Calculated properties

formula	symmetry	system	method	formation energy [eV/atom]
Ba4S4SnTe	P4/nmm	-	r2SCAN	-1.98
AgF6Tl	P42_12	-	r2SCAN	-1.55
RhSnS	P21/c	-	r2SCAN	-0.56
BaIn2Rh3	P6/mmm	-	r2SCAN	-0.43
Br6CdTc	P312	-	r2SCAN+rVV10	-0.75
B4InNbTi2	P3m1	spin-restricted	PBE	-0.80
CsLi5O3	Pmma	-	PBE	-1.56
orthorhombic perovskite F3NaV	-	-	r2SCAN	-3.03
BIO3Pb2	P321	-	r2SCAN	-1.72
Ni6As	P63/m	-	PBE	-0.07
MnNaO3Sb	P-1	-	r2SCAN+U	-1.74
K3O3SV	P2_1/m	-	r2SCAN	-2.17